When a surface Rh atom (bonded to 9 Rh, and to Cl and Mo of the adsorbate; 0.2 Å above the adsorbate-free surface's top heavy atom; one of 2 alike) beside intact adsorbed MoCl5 on uncovered (111) face of rhodium (θ = 1.01 nm⁻²) is calculated with r2SCAN ΔSCF on r2SCAN+rVV10 geometries (remark: its lab check passed, but had no case like this; includes a rearrangement of the slab), the core-level Rh 3d5/2 binding energy (from the Fermi level, calibrated to one measured line) is 307.06 eV, the core-level Rh 3d5/2 binding-energy shift (relative to the substrate's own line) is -0.16 eV, the initial-state part of the Rh 3d5/2 shift (relative to the substrate's own line) is -0.27 eV and the final-state (screening) part of the Rh 3d5/2 shift (relative to the substrate's own line) is 0.11 eV.